| Compound | Symmetry | Case | Theory | Result |
|---|---|---|---|---|
| GaZr$_{7}$N$_{8}$ | Fm$\bar{3}$m, No. 225 | neutral N vacancy, N-rich | DFT-r2SCAN | E$_{form}$ 2.44 eV |
| MoCoGe | Pnma | - | DFT-r2SCAN | maximum on-site magnetic moment 0.72 μ_B; volume magnetization μ$_{0M}$ 0.29 T; absolute spin polarisation at the Fermi level 36 %; ferromagnetic stabilization energy relative to the lowest competing magnetic order 13 meV per magnetic atom |
| Hf$_{5}$TiC$_{5}$ | C2/m, No. 12 | O interstitial defect | DFT-r2SCAN | binding energy (BE) of one additional O atom 6.40 eV; partial atomic volume of a single added O atom -1.0 Å^3; net spin moment change of the simulation cell after inserting one oxygen atom 0.00 μ_B |
| NiTi$_{4}$V$_{7}$O$_{28}$ | R3, No. 146 | - | DFT-r2SCAN | E$_{f}$ -2.52 eV/atom |
| ScCuPb | P6$_{3}$mc, No. 186 | - | DFT-r2SCAN | modulus of rigidity 52 GPa; elastic modulus 129 GPa |
| ZrCoZn | Imma | - | DFT-r2SCAN | calculated density 7.79 g/cm3; E$_{compound}$ − E$_{competing}$ phases 76 meV/atom; cohesive energy E$_{c}$ 4.18 eV/atom; density of states at the Fermi energy 0.66 per eV per atom |
| NbW$_{8}$(211) | I4/mmm, No. 139 | - | DFT-r2SCAN | surface energy per unit area 3.72 J/m^2 |
| BaMg$_{2}$N$_{2}$ | P$\bar{3}$m1, No. 164 | - | DFT-r2SCAN | calculated density 4.52 g/cm3; E$_{compound}$ − E$_{competing}$ phases 79 meV/atom; cohesive energy E$_{c}$ 3.75 eV/atom |
| Mg$_{4}$Al$_{3}$Cr$_{4}$AsS$_{16}$(110) | P2/m, No. 10 | - | DFT-r2SCAN | surface energy per unit area 0.69 J/m^2 |
| TlAgTe$_{2}$(201) | P4/nmm, No. 129 | - | r²SCAN+rVV10 | vacuum work function 5.02 eV |
| Zr$_{2}$TiRh$_{3}$(110) | P4/mmm, No. 123 | - | learned potential, on a structure that it relaxed and DFT didn't | CO adsorption energy from a machine learning potential (structure relaxed with that potential, not DFT) -1.59 eV |
| ZrRh$_{3}$Ge$_{2}$ | Pmc2$_{1}$, No. 26 | - | DFT-r2SCAN | calculated density 9.68 g/cm3; E$_{compound}$ − E$_{competing}$ phases 71 meV/atom; cohesive energy E$_{c}$ 5.70 eV/atom; density of states at the Fermi energy 0.46 per eV per atom |
| dimorphite (As$_{4}$S$_{3}$) | - | (120) face | r²SCAN+rVV10 | surface energy per unit area 0.17 J/m^2 |
| Pd$_{5}$AgSn$_{3}$(11$\bar{2}$2) | P6$_{3}$/mcm, No. 193 | - | RPBE | surface energy per unit area 0.71 J/m^2 |
| SrBe2As2 | I4/mmm | (001) surface | r²SCAN+rVV10 | surface energy per unit area 0.79 J/m^2 |
| Rh$_{2}$Pd$_{3}$ | R$\bar{3}$m, No. 166 | - | a calculation of the electrons' pair interaction (RPA screening on LDA's bands) | Fermi-surface-averaged screened Coulomb interaction μ 0.58 |
| ZrTaC | Pnma, No. 62 | - | DFT-r2SCAN | incompressibility 197 GPa |
| AcVO$_{4}$ | I4$_{1}$/amd, No. 141 | - | r²SCAN+U | net spin moment 0.00 μB/atom |
| Zr2IrZn | P21/m | (001) surface | DFT-r2SCAN | surface energy per unit area 1.80 J/m^2 |
| FeSc8V7O32 | P1 | - | DFT-r2SCAN | calculated density 4.29 g/cm3; E$_{compound}$ − E$_{competing}$ phases 45 meV/atom; cohesive energy E$_{c}$ 6.34 eV/atom |
| ilmenite-type MnTiO$_{3}$ | - | - | r²SCAN+U (on a learned potential's structures, which DFT didn't relax again where its forces were small, with any size correction from that potential's own relaxations) | 3D O vacancy migration barrier 1.56 eV |
| Cu$_{2}$InO$_{4}$ | I4$_{1}$/a, No. 88 | compare: mixture | DFT (LDA) | V$_{0}$ (LDA) 9.91 Å³ per atom; E$_{f}$ (LDA) -1.178 eV/atom; maximum local magnetic moment (LDA) 0.00 μ_B |
| BaTa$_{2}$O$_{6}$(010) | Pbam, No. 55 | - | DFT-r2SCAN | surface energy per unit area 0.90 J/m^2 |
| Cu4SiP8 | I41/a | - | the RPA on the rivals' mixture (on r²SCAN's orbitals) | RPA energy with respect to decomposition products 8 meV/atom |